Calculated properties

Task: estimate the PBE+U result for Cu2CdSnO4 (P4mm) (remark: doubtful).
Answer: magnetic moment 0.21 Bohr magnetons per atom